Crystal	Symmetry	System	Functional	Remark	Result
InGaAlP3 (11-20)	P3m1	4.0 Å film	GGA-PBE	doubtful: it includes the strain energy of another functional's geometry	specific surface energy 0.6 J m⁻²
silver cobalt oxide	R-3m	neutral O vacancy (V_O), 28-atom cell	GGA-PBEsol	-	average nearest-neighbor outward relaxation at the defect site -0.207 Å; maximum host-atom displacement 0.648 Å